Calculated properties

PBE run on InGaSTe in Pm, no. 6, +2.4% biaxial (001) strain at constant perpendicular cell length (remark: doubtful: the k-points may have missed a band edge, or a crossing of bands) finished: conduction-band effective mass = 0.35 mₑ
PBE run on NaNbS2 in P63/mmc, -1.5% biaxial strain in the (10-10) plane (remark: doubtful) finished: conduction-band effective mass = 0.60 mₑ
PBE run on Pb₃Zr₂O₇ in I4/mmm, no. 139 finished: conduction-band effective mass = 0.41 mₑ
PBE run on La₂GaAlO₆ in P4/mmm, no. 123, pressure: 7.5 GPa finished: conduction-band effective mass = 0.58 mₑ
PBE run on CaCl₂ in R3̄m, no. 166 finished: conduction-band effective mass = 0.93 mₑ
PBE+D3(BJ) run on MgAl₂S₂Se₂ in R3̄m, no. 166, -2.4% biaxial (0001) strain at constant perpendicular cell length finished: conduction-band effective mass = 0.42 mₑ
GLLB-SC run on Y₃NbO₇ in Cmmm, no. 65, pressure: 5 GPa (remark: doubtful) finished: conduction-band effective mass = 1.08 mₑ
rev-vdW-DF2 run on HfSnS₄ in P3̄m1, no. 164, ε_[112̄0] = +1.6%, uniaxial (remark: doubtful) finished: conduction-band effective mass = 0.46 mₑ
PBEsol run on Pb₂ZrSnO₆ in Amm2, no. 38 finished: conduction-band effective mass = 0.33 mₑ
AM05 run on MgZn3O4 in P3m1 finished: conduction-band effective mass = 0.22 mₑ
LDA run on Ba₄HfZr₃O₁₂ in Im3̄m, no. 229, (001)-plane biaxial strain: -1% finished: conduction-band effective mass = 0.45 mₑ
PBE run on alpha-cristobalite-like CO₂ in P4₁2₁2, no. 92, ε_[001] = +1%, uniaxial finished: conduction-band effective mass = 1.02 mₑ
revPBE run on GeHf₅N₈ in I4̄, no. 82 finished: conduction-band effective mass = 0.94 mₑ
MS2 run on ceria (CeO₂) in Fm3̄m, no. 225 (remark: doubtful) finished: conduction-band effective mass = 3.49 mₑ
r2SCAN+rVV10 run on SbSI in Pnma, no. 62 finished: conduction-band effective mass = 0.35 mₑ
PBEsol run on SnCO₄ in P2, no. 3 finished: conduction-band effective mass = 0.41 mₑ
r2SCAN+D3(BJ) run on HfZrCl₈ in P2, no. 3, (001)-plane biaxial strain: -0.75% (remark: doubtful) finished: conduction-band effective mass = 5.18 mₑ
LDA run on HgZn₅Se₆ in Pm, no. 6, (001)-plane biaxial strain: -1% finished: conduction-band effective mass = 0.06 mₑ
PBE run on Sn₄Ge₂HfSiO₁₆ in Fmmm, no. 69, strained +2.4% in shear between [001] and [010] finished: conduction-band effective mass = 0.22 mₑ
optB88-vdW run on CdHgBe₂Se₄ in P3m1, no. 156 finished: conduction-band effective mass = 0.09 mₑ
LDA+U run on Pb₂TiSnO₆ in Pmm2, no. 25, strained +1.8% in shear between [010] and [001] finished: conduction-band effective mass = 0.53 mₑ
GFN1-xTB (tight binding) run on TiS₃ in P2₁/m, no. 11 (remark: doubtful) finished: conduction-band effective mass = 0.58 mₑ
PBE run on Sc₃Ga₂AlN₆ in Cm, no. 8, pressure: 16 GPa finished: conduction-band effective mass = 0.69 mₑ
PBEsol run on Hf₂TiSiO₈ in I4̄m2, no. 119 finished: conduction-band effective mass = 1.67 mₑ